According to LAK, the C2 Cs2 Pt1(11-20) surface (P-3m1, #164) (film thickness 5.8 Å) (remark: doubtful: it includes the strain energy of another functional's geometry) has a surface energy of 0.23 J/m². According to r2SCAN, tricobalt tetrasulfide (I41/amd, #141) has a density of states within about 0.4 eV of the Fermi level of 0.661 states/eV per atom. According to r2SCAN, the In2 N1 P1(11-20) surface (R3m, #160) (film thickness 5.7 Å) (remark: doubtful: it includes the strain energy of another functional's geometry) has a surface energy of 0.74 J/m². According to WC, a (110) film of PbSnTe2 (about 10 Å thick ({100} on the underlying cubic axes)) has a computed band gap of 0.25 eV. At the PBEsol level, the Pb7 S6 Se1(110) surface (C2/m, #12) (film thickness 8.3 Å) shows an electron affinity of 3.61 eV. At the PBEsol level, the magnesium(0001) surface (R-3m, #166) (film thickness 13.0 Å) shows a mean distance to the nearest neighbour of 3.166 Å, a distance between the film's outermost nuclei of 10.39 Å and a shortest distance between two atoms of 3.166 Å. According to PBEsol, AlGa3P4 (P-43m) has a lattice constant a of 5.446 Å, a density of 3.702 g/cm³, a mean distance to the nearest neighbour of 2.358 Å and a mean distance from P to its 4 nearest neighbours of 2.358 Å. According to MACE-MPA-0 (machine-learned potential), the K2NiF4-type Sr2MnO4(001) surface (film thickness 12.5 Å) (remark: not the ground state) has a surface energy of 0.48 J/m². According to PET-OMat-S (machine-learned potential), TiCuAl2 (Imm2) (remark: without LO-TO splitting) has a highest zone-center phonon frequency of 374 cm⁻¹. At the WC level, the (11-20) surface of CuPt-ordered AlGaAs2 (R3m) (12.2 Å film) (remark: doubtful: it includes the strain energy of another functional's geometry) shows a surface energy of 0.77 J/m². According to WC, TaNb2Ru9 (P4/mmm) has a density of states within about 0.4 eV of the Fermi level of 1.139 states/eV per atom. According to PBE, a neutral N vacancy in GdInN2 (R-3m) (28-atom cell) (remark: doubtful) has a net spin moment of the cell of 48.44 μB and a largest spin moment on one atom of 6.741 μB. At the PBEsol level, Li9 N1 P2 (R-3m, #166) shows a mean electron effective mass of 0.37 electron masses. According to PBEsol, the nickel trialuminide(11-20) surface (R-3m, #166) (film thickness 8.5 Å) has a surface energy of 1.43 J/m². According to PBE, a neutral Te vacancy (next to 1 Ag and 3 In) in AgInTe2 (R3m) (28-atom cell, from the pure elements) has a formation energy of 2.10 eV. According to PET-OMAD-S (machine-learned potential), Mo2 Si6 W1 (C222, #21) has a formation energy of -0.52 eV per atom.